Al2GaMoNb4 in I4/mcm, spin-orbit: if heavy by DFT (r2SCAN) -> α²F-weighted log-average phonon energy from r2SCAN, including any correction for SOC 15.9 meV, r2SCAN London penetration depth λL in the clean limit, including any SOC correction 92 nm, ξ_clean (r²SCAN, incl. spin-orbit coupling correction, if any) 24 nm, relative spread of the superconducting gap over the Fermi surface (r2SCAN, with any SOC correction) 54 %, product λ⟨ω²⟩ of EPC constant and mean square phonon frequency in r2SCAN, with any SOC correction 318 meV²
Mo2Ti in P-3m1, spin-orbit: if heavy by DFT (r2SCAN) -> α²F-weighted log-average phonon energy from r2SCAN, including any correction for SOC 21.9 meV, r2SCAN London penetration depth λL in the clean limit, including any SOC correction 40 nm, ξ_clean (r²SCAN, incl. spin-orbit coupling correction, if any) 228 nm, relative spread of the superconducting gap over the Fermi surface (r2SCAN, with any SOC correction) 66 %, product λ⟨ω²⟩ of EPC constant and mean square phonon frequency in r2SCAN, with any SOC correction 298 meV²
AlB2-type scandium diboride, spin-orbit: if heavy by DFT (r2SCAN) -> α²F-weighted log-average phonon energy from r2SCAN, including any correction for SOC 53.6 meV, r2SCAN London penetration depth λL in the clean limit, including any SOC correction 41 nm, ξ_clean (r²SCAN, incl. spin-orbit coupling correction, if any) 6564 nm, product λ⟨ω²⟩ of EPC constant and mean square phonon frequency in r2SCAN, with any SOC correction 1171 meV²
H7Li3Pd2 in I4/mmm, spin-orbit: if heavy by DFT (r2SCAN) -> α²F-weighted log-average phonon energy from r2SCAN, including any correction for SOC 60.9 meV, r2SCAN London penetration depth λL in the clean limit, including any SOC correction 46 nm, ξ_clean (r²SCAN, incl. spin-orbit coupling correction, if any) 774 nm, relative spread of the superconducting gap over the Fermi surface (r2SCAN, with any SOC correction) 53 %, product λ⟨ω²⟩ of EPC constant and mean square phonon frequency in r2SCAN, with any SOC correction 4451 meV²
BrCY in C2/m, spin-orbit: if heavy by DFT (r2SCAN) -> α²F-weighted log-average phonon energy from r2SCAN, including any correction for SOC 21.4 meV, r2SCAN London penetration depth λL in the clean limit, including any SOC correction 71 nm, ξ_clean (r²SCAN, incl. spin-orbit coupling correction, if any) 88 nm, relative spread of the superconducting gap over the Fermi surface (r2SCAN, with any SOC correction) 25 %, product λ⟨ω²⟩ of EPC constant and mean square phonon frequency in r2SCAN, with any SOC correction 1230 meV²
Ti4Nb4C5N3 in R-3m, spin-orbit: if heavy by DFT (r2SCAN) -> α²F-weighted log-average phonon energy from r2SCAN, including any correction for SOC 30.4 meV, r2SCAN London penetration depth λL in the clean limit, including any SOC correction 45 nm, ξ_clean (r²SCAN, incl. spin-orbit coupling correction, if any) 50 nm, relative spread of the superconducting gap over the Fermi surface (r2SCAN, with any SOC correction) 31 %, product λ⟨ω²⟩ of EPC constant and mean square phonon frequency in r2SCAN, with any SOC correction 1203 meV²
Zr8N7 in Fm-3m, spin-orbit: if heavy by DFT (r2SCAN) -> α²F-weighted log-average phonon energy from r2SCAN, including any correction for SOC 28.9 meV, r2SCAN London penetration depth λL in the clean limit, including any SOC correction 69 nm, ξ_clean (r²SCAN, incl. spin-orbit coupling correction, if any) 38 nm, relative spread of the superconducting gap over the Fermi surface (r2SCAN, with any SOC correction) 53 %, product λ⟨ω²⟩ of EPC constant and mean square phonon frequency in r2SCAN, with any SOC correction 990 meV²
Al3Mg in P3m1, spin-orbit: if heavy by DFT (r2SCAN) -> α²F-weighted log-average phonon energy from r2SCAN, including any correction for SOC 17.7 meV, r2SCAN London penetration depth λL in the clean limit, including any SOC correction 37 nm, ξ_clean (r²SCAN, incl. spin-orbit coupling correction, if any) 497 nm, relative spread of the superconducting gap over the Fermi surface (r2SCAN, with any SOC correction) 30 %, product λ⟨ω²⟩ of EPC constant and mean square phonon frequency in r2SCAN, with any SOC correction 286 meV²
MgTi4N5 in I4/m, spin-orbit: if heavy by DFT (r2SCAN) -> α²F-weighted log-average phonon energy from r2SCAN, including any correction for SOC 37.1 meV, r2SCAN London penetration depth λL in the clean limit, including any SOC correction 47 nm, ξ_clean (r²SCAN, incl. spin-orbit coupling correction, if any) 274 nm, relative spread of the superconducting gap over the Fermi surface (r2SCAN, with any SOC correction) 75 %, product λ⟨ω²⟩ of EPC constant and mean square phonon frequency in r2SCAN, with any SOC correction 949 meV²
C6Na in R3m, spin-orbit: if heavy by DFT (r2SCAN) -> α²F-weighted log-average phonon energy from r2SCAN, including any correction for SOC 49.7 meV, r2SCAN London penetration depth λL in the clean limit, including any SOC correction 57 nm, ξ_clean (r²SCAN, incl. spin-orbit coupling correction, if any) 12 nm, relative spread of the superconducting gap over the Fermi surface (r2SCAN, with any SOC correction) 58 %, product λ⟨ω²⟩ of EPC constant and mean square phonon frequency in r2SCAN, with any SOC correction 8551 meV²
LiInGa2 in P4/mmm, spin-orbit: if heavy by DFT (r2SCAN) -> α²F-weighted log-average phonon energy from r2SCAN, including any correction for SOC 9.4 meV, r2SCAN London penetration depth λL in the clean limit, including any SOC correction 28 nm, ξ_clean (r²SCAN, incl. spin-orbit coupling correction, if any) 198 nm, relative spread of the superconducting gap over the Fermi surface (r2SCAN, with any SOC correction) 36 %, product λ⟨ω²⟩ of EPC constant and mean square phonon frequency in r2SCAN, with any SOC correction 149 meV²
Pd3S in Cmcm, spin-orbit: if heavy by DFT (r2SCAN) -> α²F-weighted log-average phonon energy from r2SCAN, including any correction for SOC 12.6 meV, product λ⟨ω²⟩ of EPC constant and mean square phonon frequency in r2SCAN, with any SOC correction 73 meV²
La2OSi in P4/nmm, spin-orbit: if heavy by DFT (r2SCAN) -> α²F-weighted log-average phonon energy from r2SCAN, including any correction for SOC 14.4 meV, product λ⟨ω²⟩ of EPC constant and mean square phonon frequency in r2SCAN, with any SOC correction 168 meV²
InN2Ti3 in P63/mmc, spin-orbit: if heavy by DFT (r2SCAN) -> α²F-weighted log-average phonon energy from r2SCAN, including any correction for SOC 32.6 meV, r2SCAN London penetration depth λL in the clean limit, including any SOC correction 90 nm, ξ_clean (r²SCAN, incl. spin-orbit coupling correction, if any) 29 nm, relative spread of the superconducting gap over the Fermi surface (r2SCAN, with any SOC correction) 46 %, product λ⟨ω²⟩ of EPC constant and mean square phonon frequency in r2SCAN, with any SOC correction 1093 meV², Jd (clean limit) 43 MA/cm²
N8Zr7 in Fm-3m, spin-orbit: if heavy by DFT (r2SCAN) -> α²F-weighted log-average phonon energy from r2SCAN, including any correction for SOC 34.7 meV, r2SCAN London penetration depth λL in the clean limit, including any SOC correction 41 nm, ξ_clean (r²SCAN, incl. spin-orbit coupling correction, if any) 234 nm, relative spread of the superconducting gap over the Fermi surface (r2SCAN, with any SOC correction) 67 %, product λ⟨ω²⟩ of EPC constant and mean square phonon frequency in r2SCAN, with any SOC correction 1008 meV²
B2Nb3Ti2 in Pmmn, spin-orbit: if heavy by DFT (r2SCAN) -> α²F-weighted log-average phonon energy from r2SCAN, including any correction for SOC 17.0 meV, λL (clean limit) 55 nm, ξ_clean (r²SCAN, incl. spin-orbit coupling correction, if any) 37 nm, relative spread of the superconducting gap over the Fermi surface (r2SCAN, with any SOC correction) 64 %, product λ⟨ω²⟩ of EPC constant and mean square phonon frequency in r2SCAN, with any SOC correction 444 meV²
Ni3InN in Pm-3m, spin-orbit: if heavy by DFT (r2SCAN) -> α²F-weighted log-average phonon energy from r2SCAN, including any correction for SOC 18.2 meV, product λ⟨ω²⟩ of EPC constant and mean square phonon frequency in r2SCAN, with any SOC correction 154 meV², Jd (clean limit) 0.00 MA/cm²
KC6 in P6/mmm, spin-orbit: if heavy by DFT (r2SCAN) -> α²F-weighted log-average phonon energy from r2SCAN, including any correction for SOC 45.9 meV, r2SCAN London penetration depth λL in the clean limit, including any SOC correction 50 nm, ξ_clean (r²SCAN, incl. spin-orbit coupling correction, if any) 86 nm, relative spread of the superconducting gap over the Fermi surface (r2SCAN, with any SOC correction) 58 %, product λ⟨ω²⟩ of EPC constant and mean square phonon frequency in r2SCAN, with any SOC correction 6551 meV²
B8CrRu3 in P-6m2, spin-orbit: if heavy by DFT (r2SCAN) -> α²F-weighted log-average phonon energy from r2SCAN, including any correction for SOC 37.1 meV, product λ⟨ω²⟩ of EPC constant and mean square phonon frequency in r2SCAN, with any SOC correction 613 meV²
N4NbTi4 in I4/m, spin-orbit: if heavy by DFT (r2SCAN) -> α²F-weighted log-average phonon energy from r2SCAN, including any correction for SOC 33.2 meV, r2SCAN London penetration depth λL in the clean limit, including any SOC correction 65 nm, ξ_clean (r²SCAN, incl. spin-orbit coupling correction, if any) 125 nm, relative spread of the superconducting gap over the Fermi surface (r2SCAN, with any SOC correction) 65 %, product λ⟨ω²⟩ of EPC constant and mean square phonon frequency in r2SCAN, with any SOC correction 922 meV²
La3Pd4 in R-3, spin-orbit: if heavy by DFT (r2SCAN) -> α²F-weighted log-average phonon energy from r2SCAN, including any correction for SOC 7.8 meV, r2SCAN London penetration depth λL in the clean limit, including any SOC correction 95 nm, ξ_clean (r²SCAN, incl. spin-orbit coupling correction, if any) 493 nm, electron–phonon coupling constant times mean square phonon energy 44 meV²
AlOSc3 in Pm-3m, spin-orbit: if heavy by DFT (r2SCAN) -> α²F-weighted log-average phonon energy from r2SCAN, including any correction for SOC 25.3 meV, r2SCAN London penetration depth λL in the clean limit, including any SOC correction 63 nm, ξ_clean (r²SCAN, incl. spin-orbit coupling correction, if any) 693 nm, product λ⟨ω²⟩ of EPC constant and mean square phonon frequency in r2SCAN, with any SOC correction 368 meV², thermodynamic critical field Hc at 0 K 6 mT
O5Sc4 in I4/m, spin-orbit: if heavy by DFT (r2SCAN) -> α²F-weighted log-average phonon energy from r2SCAN, including any correction for SOC 37.7 meV, r2SCAN London penetration depth λL in the clean limit, including any SOC correction 57 nm, intrinsic coherence length ξ0 212 nm, relative spread of the superconducting gap over the Fermi surface (r2SCAN, with any SOC correction) 32 %, product λ⟨ω²⟩ of EPC constant and mean square phonon frequency in r2SCAN, with any SOC correction 832 meV²
OTi2Zr in Cmmm, spin-orbit: if heavy by DFT (r2SCAN) -> α²F-weighted log-average phonon energy from r2SCAN, including any correction for SOC 25.9 meV, product λ⟨ω²⟩ of EPC constant and mean square phonon frequency in r2SCAN, with any SOC correction 286 meV²
AgB2Mg2 in R-3m, spin-orbit: if heavy by DFT (r2SCAN) -> α²F-weighted log-average phonon energy from r2SCAN, including any correction for SOC 36.8 meV, r2SCAN London penetration depth λL in the clean limit, including any SOC correction 36 nm, ξ_clean (r²SCAN, incl. spin-orbit coupling correction, if any) 437 nm, relative spread of the superconducting gap over the Fermi surface (r2SCAN, with any SOC correction) 433 %, product λ⟨ω²⟩ of EPC constant and mean square phonon frequency in r2SCAN, with any SOC correction 1664 meV²
O5Sc6 in C2/m, spin-orbit: if heavy by DFT (r2SCAN) -> α²F-weighted log-average phonon energy from r2SCAN, including any correction for SOC 26.5 meV, r2SCAN London penetration depth λL in the clean limit, including any SOC correction 83 nm, ξ_clean (r²SCAN, incl. spin-orbit coupling correction, if any) 27 nm, relative spread of the superconducting gap over the Fermi surface (r2SCAN, with any SOC correction) 29 %, product λ⟨ω²⟩ of EPC constant and mean square phonon frequency in r2SCAN, with any SOC correction 740 meV², thermodynamic critical field Hc at 0 K 116 mT
B2CdMg2 in R-3m, spin-orbit: if heavy by DFT (r2SCAN) -> α²F-weighted log-average phonon energy from r2SCAN, including any correction for SOC 20.0 meV, product λ⟨ω²⟩ of EPC constant and mean square phonon frequency in r2SCAN, with any SOC correction 615 meV²
molybdenum monoboride (MoB) in P21/m, spin-orbit: if heavy by DFT (r2SCAN) -> α²F-weighted log-average phonon energy from r2SCAN, including any correction for SOC 27.0 meV, r2SCAN London penetration depth λL in the clean limit, including any SOC correction 49 nm, intrinsic coherence length ξ0 24 nm, relative spread of the superconducting gap over the Fermi surface (r2SCAN, with any SOC correction) 32 %, product λ⟨ω²⟩ of EPC constant and mean square phonon frequency in r2SCAN, with any SOC correction 1122 meV²
C14 Laves phase Tc2Zr, spin-orbit: if heavy by DFT (r2SCAN) -> α²F-weighted log-average phonon energy from r2SCAN, including any correction for SOC 13.9 meV, r2SCAN London penetration depth λL in the clean limit, including any SOC correction 74 nm, intrinsic coherence length ξ0 14 nm, relative spread of the superconducting gap over the Fermi surface (r2SCAN, with any SOC correction) 25 %, product λ⟨ω²⟩ of EPC constant and mean square phonon frequency in r2SCAN, with any SOC correction 320 meV²
ordered BaAlGe0.75Si0.25 in P-6m2, spin-orbit: if heavy by DFT (r2SCAN) -> α²F-weighted log-average phonon energy from r2SCAN, including any correction for SOC 5.6 meV, r2SCAN London penetration depth λL in the clean limit, including any SOC correction 102 nm, ξ_clean (r²SCAN, incl. spin-orbit coupling correction, if any) 19 nm, relative spread of the superconducting gap over the Fermi surface (r2SCAN, with any SOC correction) 23 %, product λ⟨ω²⟩ of EPC constant and mean square phonon frequency in r2SCAN, with any SOC correction 167 meV²
AsMgPd in F-43m, spin-orbit: if heavy by DFT (r2SCAN) -> α²F-weighted log-average phonon energy from r2SCAN, including any correction for SOC 10.5 meV, r2SCAN London penetration depth λL in the clean limit, including any SOC correction 43 nm, ξ_clean (r²SCAN, incl. spin-orbit coupling correction, if any) 193 nm, relative spread of the superconducting gap over the Fermi surface (r2SCAN, with any SOC correction) 15 %, product λ⟨ω²⟩ of EPC constant and mean square phonon frequency in r2SCAN, with any SOC correction 140 meV²
Be6Ni in R-3, spin-orbit: if heavy by DFT (r2SCAN) -> α²F-weighted log-average phonon energy from r2SCAN, including any correction for SOC 30.1 meV, r2SCAN London penetration depth λL in the clean limit, including any SOC correction 33 nm, ξ_clean (r²SCAN, incl. spin-orbit coupling correction, if any) 274 nm, relative spread of the superconducting gap over the Fermi surface (r2SCAN, with any SOC correction) 51 %, product λ⟨ω²⟩ of EPC constant and mean square phonon frequency in r2SCAN, with any SOC correction 1104 meV²